First-principles data

[r2SCAN meta-GGA] BaNbRuAs2 in I-4m2: unscreened plasma energy of free electrons = 2.64 eV, least unscreened plasma energy over polarisations = 1.01 eV, lowest plasmon = 11.70 eV, sunlight absorbed by an opaque piece = 55 %, daylight through a 10 nm film = 35 %, width of hyperbolic range = 0.00 eV